ωB97X-D3(BJ) predicts that gas-phase abstraction from MoO2Br2 by SiH3 to form MoO2Br and SiH3Br has a Hirshfeld charge on the Mo in the first product of 0.83 e, a Si-Br distance (new bond in the second product) of 2.21 Å, a Si-Br Mayer bond order (new bond in the second product) of 1.13 and a Hirshfeld charge on the Si in the second product of 0.31 e. ωB97X-D3(BJ) gives the gas-phase abstraction MoH2Cp2 + CH3 → MoHCp2 + CH4 a Hirshfeld charge on the Mo in the first product of 0.36 e, a C-H distance (new bond in the second product) of 1.10 Å, a C-H Mayer bond order (new bond in the second product) of 1.00 and a Hirshfeld charge on the C in the second product of -0.17 e. ωB97X-D3(BJ) gives gas-phase abstraction from MoO2F2 by CH3 to form MoO2F and CH3F a Hirshfeld charge on the Mo in the first product of 0.95 e, a C-F distance (new bond in the second product) of 1.39 Å, a C-F Mayer bond order (new bond in the second product) of 0.86 and a Hirshfeld charge on the C in the second product of -0.01 e. ωB97X-D3(BJ) predicts that the gas-phase abstraction MoO2(acac)2 + H → MoO2(CH3C(O)CHC(CH2)O)(acac) + H2 (acac: acetylacetonate) has a Hirshfeld charge on the Mo in the first product of 0.92 e, a H-H distance (new bond in the second product) of 0.76 Å and a H-H Mayer bond order (new bond in the second product) of 1.00.